Cu solute atom at the [001] symmetric tilt Σ5 (210) grain boundary in face-centred cubic Al (substitutional at an Al site 1.3 Å from the GB plane, one solute per 0.89 nm²) was studied in DFT-r2SCAN (remark: this method missed its lab check), where its energy of the segregated solute minus that of the solute on a substitutional site in bulk Al equals -0.29 eV.